Crystal & Space group & Theory & Remark & ΔH_mix relative to Pt3NiAl4 (P4/mmm) and Cu3NiAl4 (P4/mmm) [meV per atom] \\
\hline
Cu2PtNiAl4 & P4/mmm, #123 & optB88-vdW & doubtful: it includes the strain energy of another functional's geometry & -27.56 \\